Calculated properties

Formula & Space group & Functional & Mean Bader charge (Ag) [e] & Mean Bader charge (Pt) [e] & Mean Bader charge (F) [e] \\
\hline
Ag3PtF7 & Cm & r²SCAN & 0.81 & 1.99 & -0.63 \\